Q: What does r²SCAN give for ordered Hf$_{0.5}$Zr$_{0.5}$Pt$_2$Al [P-6m2, #187]?
A: The 5d orbital population per Hf atom (occupied states) is 2.8, the occupied Hf 5d band center relative to the Fermi level is -3.01 eV, the 4d orbital population per Zr atom (occupied states) is 2.9, the occupied Zr 4d band center relative to the Fermi level is -2.78 eV, the 5d orbital population per Pt atom (occupied states) is 8.9 and the occupied Pt 5d band center relative to the Fermi level is -3.97 eV.

Task: estimate the r²SCAN result for AlNi$_3$YB [P6/mmm, #191].
Answer: 4d orbital population per Y atom (occupied states) 2.2, occupied Y 4d band center relative to the Fermi level -2.88 eV, 3d orbital population per Ni atom (occupied states) 8.8, occupied Ni 3d band center relative to the Fermi level -2.55 eV, 3p orbital population per Al atom (occupied states) 2.4 and occupied Al 3p band center relative to the Fermi level -3.54 eV